Calculated properties

- 2% biaxially tensile-strained free-standing ML 2H-MoS2 containing one Re_Mo defect: HSE06 (remark: depends on the cell's size; a hybrid suits the metal reservoir poorly; not checked against measurements) formation energy for charge state q = 0, with μ_Re from hexagonal close-packed Re and μ_Mo from body-centered cubic Mo 1.76 eV
- tantalum atom replacing tungsten in a free-standing 2H-WSe2 monolayer: r2SCAN+rVV10 (remark: depends on the cell's size; a lower bound, as the guest's own compounds aren't counted; not checked against measurements) formation energy of the neutral defect under W-rich conditions, with μ_Ta referenced to bcc Ta -0.75 eV, formation energy of the neutral defect under Se-rich conditions, with μ_Ta referenced to bcc Ta -2.37 eV
- carbon atom replacing sulfur in a free-standing 2H-WS2 monolayer: HSE06 (remark: not checked against measurements) formation energy when neutral (from graphite and α-S) 3.96 eV